Calculated properties

We ran r²SCAN on an In atom (bonded to 6 O; 3.53 Å from the defect) at an O vacancy holding one H (charge -1; as H on metal; the missing O was bonded to 1 In, 1 Ga and 1 Zn; nearest metals In at 1.8 Å, Zn at 1.9 Å, Ga at 2.1 Å, In at 2.7 Å and In at 3.5 Å) in a-InGaZnO$_{4}$ (remark: such values missed their lab check, which had only other elements; a learned potential made the glass; it may ionize in a larger cell; metals trap two of the electrons, and in HSE06 such forms are almost never as stable as charge +1) and found that its ¹¹⁵In C_Q is 109 MHz and its electric field gradient asymmetry parameter is 0.39.